Computed values

La4Pt2Pd2As3P [C2] was studied in DFT (PBEsol), where its energy relative to the ordered Imm2 structure equals -7.058 meV per atom.
YFeCd5 [P4/mmm] (-0.8% (110) biaxial strain) was studied in MACE-MPA-0 (machine-learned potential) (remark: not the ground state), where its ΔE vs. the undeformed cell equals 0.740 meV per atom and its average in-plane stress (tensile positive) equals -0.648 GPa.
Within DFT (PBEsol), Ca2Co2N3 [C2/m] (remark: doubtful) is found to have a magnetization M of 0.16 μB per atom.
Within r2SCAN meta-GGA, W2Mo2CrC5 [Amm2] is found to have a cell length a of 2.800 Å, a unit-cell edge length b of 2.884 Å, a cell parameter along the c axis of 24.84 Å, a ρ of 11.12 g cm⁻³, a mean distance to the closest neighbouring atom of 2.160 Å and a minimum first-shell distance around C of 2.097 Å.
Within rev-vdW-DF2, MoSeTe [Cm] is found to have a harmonic mean of the directional hole effective masses of 1.298 m₀.
Within MS2, TaNbWMo [F-43m] (+0.75% uniaxial deformation along [001]) is found to have a density of states within about 0.2 eV of the Fermi energy of 0.622 states/eV per atom, an average Fermi velocity of 7.577 10⁵ m/s, a ΔE vs. the undeformed cell of 0.740 meV per atom and a tension-positive uniaxial stress of 2.035 GPa.
Within r2SCAN meta-GGA, Ga5Al3As8 [R3m] (R3m ordered phase, 25% dissimilar pairs) is found to have an E_form of -0.52 eV atom⁻¹.
C10H12P2O4 [P-1] (pressurized to 2 GPa) was studied in r²SCAN+D3(BJ), where its cell length a equals 5.262 Å, its unit-cell edge length b equals 5.790 Å, its ρ equals 1.666 g cm⁻³, its mean distance to the closest neighbouring atom equals 1.213 Å, its minimum first-shell distance around P equals 1.410 Å and its largest P–ligand distance in the first coordination shell equals 1.412 Å.
NbVRu3Sn2 [R3m] was studied in AM05, where its density of states within about 0.2 eV of the Fermi energy equals 0.130 states/eV per atom.
Within HSE06 hybrid DFT, Mg3TaS4 [Cmmm] (remark: doubtful: it includes the strain energy of another functional's geometry) is found to have an E_form of -1.11 eV atom⁻¹.
Within DFT (PBEsol), ZrTaNb6 [Amm2] is found to have a density of states within about 0.2 eV of the Fermi energy of 1.566 states/eV per atom.
Within PBEsol+D3(BJ), Cd4STe3 [P-43m] is found to have an effective mass of electrons of 0.07 m₀.
YTiTa2O8 [I-4] was studied in MGGAC, where its largest on-site spin moment equals 0.926 Bohr magnetons.
V2Cr2C3 [C2/m] (ε_biax = +1.5% in the (001) plane, all other strains zero) was studied in DFT (PBEsol), where its theoretical E_gap equals 0.00 eV.
Ag4SiCS6 [Pm] was studied in HSE06 hybrid DFT, where its theoretical E_gap equals 1.19 eV.
Ga2TeS [P6_3mc] was studied in PBEsol+D3(BJ), where its theoretical E_gap equals 0.73 eV.